DFT results

When P substituting for Rh at the coincidence interface of RhAl(110) with O-terminated α-quartz SiO2(0001) (most stable site, one solute atom per 1.25 nm², matched at 10:6 surface cells, rotated by 0°, SiO2 strained by 0.9% and -1.1%) is calculated with r²SCAN (remark: an idealized interface, with no sites tried inside the SiO2; the partner has distorted), the smallest P-Rh spacing around the P solute is 2.39 angstrom, the smallest P-Al spacing around the P solute is 2.79 angstrom, the net Bader charge of the P solute is -0.27 e and the V_Vor(P solute) is 16.0 Å^3.